DFT results

Formula  Symmetry  Method  Remark  Formation energy per atom [eV atom⁻¹]
ScGaAl2N4  Pm  DFT (LDA)  doubtful: it includes the strain energy of another functional's geometry  -1.46
SrNi2As2  I4/mmm  hybrid DFT (HSE06)  doubtful: it relaxed to a cell whose proportions differ from the given one's by over 8%  -0.72
InAl5Sb6  P3m1  LAK  doubtful: it includes the strain energy of another functional's geometry  -0.22
BaWS4  I41/a  SevenNet-0+D3(BJ) (machine-learned potential)  -  -1.19
BaSrLaHfO6  Cm  DFT (LDA)  doubtful: it includes the strain energy of another functional's geometry  -3.36
CsIrS2  P-3m1  RPA@r²SCAN  -  -0.84
PtTiCuAl3  Pmm2  PET-OMAD-S (machine-learned potential)  -  -0.45
Sb2S2Se  Pnnm  mBEEF  doubtful: it includes the strain energy of another functional's geometry  -0.15
ordered CaTe0.25Se0.75  R-3m  DFT (LDA)  -  -2.00
Zn3LaAl8  P3m1  MACE-MPA-0 (machine-learned potential)  -  0.00
CsTl2I3  P-3m1  WC  -  -1.04
KYS2  P-3m1  SCAN  -  -2.19